Calculated properties

## CH3CH2CH3 surface species on a NiAl(100) slab with aluminum termination
rev-vdW-DF2 results
remark: this method missed its lab check on binding energies
harmonic ΔG_ads at 200 °C, 10 Pa: 0.77 eV
harmonic ΔG_ads at 300 °C, 10 Pa: 0.98 eV
harmonic ΔG_ads at 400 °C, 10 Pa: 1.18 eV

## AlI surface species on a Ni2Al3(10-11) slab with aluminum termination
RPBE//rev-vdW-DF2 results
remark: the same calculation in rev-vdW-DF2 missed its lab check on binding energies
harmonic ΔG_ads at 200 °C, 10 Pa: -0.94 eV
harmonic ΔG_ads at 300 °C, 10 Pa: -0.70 eV
harmonic ΔG_ads at 400 °C, 10 Pa: -0.45 eV

## Al(C2H5)Cl2 on η2-CuAl(001), Al/Cu termination, axes chosen so that b < c < a
optB88-vdW//rev-vdW-DF2 results
remark: the same calculation in rev-vdW-DF2 missed its lab check on binding energies
harmonic ΔG_ads at 200 °C, 10 Pa: -0.85 eV
harmonic ΔG_ads at 300 °C, 10 Pa: -0.57 eV
harmonic ΔG_ads at 400 °C, 10 Pa: -0.30 eV

## AlH2(dmap) adsorbed on Al/Cu-terminated θ-CuAl2(101), dmap: 1-dimethylamino-2-propoxide
RPBE//rev-vdW-DF2 results
remark: the same calculation in rev-vdW-DF2 missed its lab check on binding energies; a bond is so stretched that an adsorbate may be little more than its pieces
harmonic ΔG_ads at 200 °C, 10 Pa: 0.78 eV
harmonic ΔG_ads at 300 °C, 10 Pa: 1.07 eV
harmonic ΔG_ads at 400 °C, 10 Pa: 1.35 eV